| crystal | space group | system | functional | remark | result |
|---|---|---|---|---|---|
| Ti4MnPd3 | P4/mmm | - | r²SCAN | doubtful: the cells may be in different spin or electronic states, so their differences needn't come from the stated change | density of states within about 0.2 eV of the Fermi level 1.044 states/eV per atom |
| Eu₂STe | P4/mmm | - | GGA-PBEsol | doubtful: the average over energy may be far from the value at the Fermi level itself, and can even change the other way | density of states within about 0.2 eV of the Fermi level 2.107 states/eV per atom |
| Y3PdNiCuGa3 | P-6 | on the lattice of Y3PdNiCuAl3 | r²SCAN | - | density of states within about 0.2 eV of the Fermi level 0.663 states/eV per atom |
| Pt₂Co₃Fe₃ | Fmmm | -2.25% (010) biaxial strain, out-of-plane dimension fixed | HSE06 | doubtful: the cells may be in different spin or electronic states, so their differences needn't come from the stated change | density of states within about 0.2 eV of the Fermi level 0.375 states/eV per atom; spin polarisation near the Fermi level -48.65 %; largest spin moment on one atom 3.284 μB |
| MgCoV₂ | F-43m | - | PBEsol+SOC | - | density of states within about 0.2 eV of the Fermi level 0.517 states/eV per atom; largest spin moment on one atom 1.922 μB; largest orbital moment on one atom, in size 0.023 μB |
| SnPt₆Nb | P4/mmm | - | vdW-DF | - | density of states within about 0.2 eV of the Fermi level 0.691 states/eV per atom |
| NiPd₂Si₄ | C2/m | - | HSE06 | - | density of states within about 0.2 eV of the Fermi level 0.264 states/eV per atom |
| CoFeCrYC | Pmmm | under biaxial strain of -1.5% in the (001) plane | GGA-PBEsol | - | density of states within about 0.2 eV of the Fermi level 0.869 states/eV per atom; spin polarisation near the Fermi level -15.24 %; largest spin moment on one atom 1.195 μB; energy relative to the unstrained cell 5.851 meV/atom; mean in-plane stress, positive in tension -5.778 GPa |